DFT results

| Formula | Space group | Case | Method | Result | experiment |
|---|---|---|---|---|---|
| As1 Lu1 Pd1 | Pnma | - | a learned potential, quasi-harmonic to first order, on a structure that the potential relaxed and DFT didn't | MLIP-predicted c-axis CTE at 300 K 11.3 ppm/°C | - |
| Ba1 F1 Na1 Te1 | P4/nmm | - | r2SCAN meta-GGA | ρ_calc 4.61 g/cm³; energy above the convex hull of competing phases 19 meV/atom; E_coh 4.08 eV per atom | - |
| Cu1 Fe1 La2 O6 | I4/m | - | r2SCAN+U | minimum VB1–VB2 splitting over states near the VBM 0.02 eV; hole effective mass in the lightest direction 0.28 m_e; largest principal effective mass of holes 0.99 m_e; vertical energy spacing from the valence band edge to the next band below 0.09 eV | - |
| Ge1 I2 Sb2 | R-3m | temperature: 300, bands: hse06, carriers: holes, doping: 19 | derived from HSE06 and from r2SCAN's bands fitted to HSE06's (with spin-orbit coupling) | calculated band gap including spin-orbit coupling 1.04 eV | - |
| Ti2AlC MAX phase | - | - | DFT (PBEsol) | intrinsic resistivity at 300 K 11.3 μΩ·cm | resistivity = 22.7 μΩ cm (ceramic) |
| Mg1 S2 | Pa-3 | temperature: 300, carriers: holes, doping: 19 | phonons at Γ and the response to a field (r2SCAN+rVV10) | εs (AMSET input) 8.4; effective energy of the polar optical phonons 44 meV | - |
| TaVRe2 | Fm-3m | - | r2SCAN meta-GGA | r2SCAN resistivity of a square wire of width 8 nm at 300 K 36.1 μΩ·cm | - |
| Cl7 Ga2 In3 | R3 | - | optB86b-vdW | ΔHf -1.07 eV per atom | - |
| LuMgIn2 | P4/mmm | - | r2SCAN meta-GGA | ΔHf -0.43 eV per atom | - |
| ZnGe2P2Se2 | Pm | - | HSE06 hybrid DFT | calculated minimum direct energy gap 0.56 eV | - |
| Lu3Ru3GeAs2 | P-62m | - | DFT (PBEsol) | phonon-limited resistivity along the most conductive direction at 300 K 5.07 μΩ·cm; electrical resistivity anisotropy ratio (max/min) 31.18; electron-phonon resistivity at 77 K in the Ziman approximation 2.49 μΩ·cm; phonon-limited TCR at 300 K 0.356 % per K; Drude transport lifetime τtr at T = 300 K 23.3 fs; PBEsol plasma energy 3.83 eV | - |
| Cs1 F3 | R-3m | - | r2SCAN meta-GGA | net spin moment 0.00 μB per atom | - |
| YIr | Pnma | - | r2SCAN meta-GGA | ρ_calc 10.68 g/cm³; energy above the convex hull of competing phases 75 meV/atom; E_coh 6.41 eV per atom; N(EF) 0.24 per eV per atom | - |
| Cd2 Mg6 Sr1 | P4/mmm | - | r2SCAN meta-GGA | net spin moment 0.00 μB per atom | - |
| Li2HfS3 | R-3 | - | r2SCAN+rVV10 | ρ_calc 4.55 g/cm³; energy above the convex hull of competing phases 22 meV/atom; E_coh 4.92 eV per atom | - |
| Ca3 O4 Pb1 | Pm-3m | - | HSE06 hybrid DFT | net spin moment 0.00 μB per atom | - |
| Cd1 Hg1 O6 Sn2 | Pmn2_1 | temperature: 300 | Boltzmann equation in PET-MAD, on a structure that the potential relaxed and DFT didn't | off-diagonal fraction κOD/κL at 300 K (phonon Boltzmann transport, MLFF) 19 %; 4ph share of the total scattering rate of heat-carrying phonons at 300 K (phonon BTE with an ML potential) 14 %; phonon mean-free-path at a normalised accumulated thermal conductivity of 0.5 at 300 K (Peierls–Boltzmann equation, ML interatomic potential) 13.5 nm | - |
| Na2Li2Cu2Se3 | Immm | temperature: 300 | PET-MAD, anharmonic (SCPH), static frequency at 300 K, on a structure that the potential relaxed and DFT didn't | static frequency of the lowest Γ-point optical phonon at 300 K from SCPH with a machine-learned potential 54 1/cm | - |
| Al2 Ga2 Sr1 | I4/mmm | - | r2SCAN meta-GGA | mean atomic volume 20.9 A^3/atom | - |
| BiTaO2F4 | I-4m2 | - | HSE06, on the structure from r2SCAN | ε∞ (HSE06) 3.70 | - |
| Ba1 H8 Mg2 Pd1 | P-3m1 | - | r2SCAN+rVV10 | minimum plasma energy over polarizations 1.85 eV; total solar absorptance of a smooth, flat surface 56 %; LSPR quality factor −ε′/ε″ (λ = 633 nm) 0.00; reflectivity at 633 nm 39 %; luminous transmittance in daylight (10 nm film) 55 %; difference in reflectivity between polarization directions at a wavelength of 633 nm 7 points | - |
| Zr2SnO6 | C2/m | - | DD-r2SCANH with spin-orbit coupling | calculated bandgap 5.21 eV | - |
| Ba1 H1 P1 Pt1 | P2_13 | - | r2SCAN meta-GGA | ρ_calc 8.29 g/cm³; E_coh 4.26 eV per atom | - |
| Bi1 Ga1 O6 Te1 | P-31c | - | a calculation of effective masses (r2SCAN on HSE06's structure, without spin-orbit coupling) | averaged hole mass from the r2SCAN meta-GGA 0.66 m_e; m*_DOS,e 0.48 m_e; electron effective mass in the lightest direction 0.43 m_e; electron effective mass in the heaviest direction 0.64 m_e; vertical energy gap from the conduction band edge to the next band up 1.40 eV; density of states effective mass of holes mdh 1.03 m_e | - |